With PET-MAD-S 1.6 (machine-learned potential), we obtain for SnPb₃SeS₃ (space group Pm3̄m) (remark: doubtful: the cell and its end members may not have kept one structure) a mixing enthalpy with respect to Pm3̄m Pb₄SeS₃ and Pm3̄m Sn₄SeS₃ of 10.28 meV per atom.